Computed values

Crystal & Symmetry & Method & Remark & ΔE$_{mix}$ vs. P21/m Sn$_2$S$_3$Se and P21/m Sn$_2$S$_3$Te [meV per atom] \\
\hline
Sn$_4$S$_6$TeSe & No. 6 & hybrid DFT (HSE06) & doubtful: it includes the strain energy of another functional's geometry & -1.385 \\